Task: estimate the HSE06 on r2SCAN geometries result for a Ga atom (bonded to 6 O at 1.95 to 2.08 Å) in amorphous indium gallium oxide with an atomic In:Ga ratio of 1:5 (defect-free, quenched sample 7) (remark: such values missed their lab check; a learned potential made the glass).
Answer: ⁷¹Ga C_Q 15.2 MHz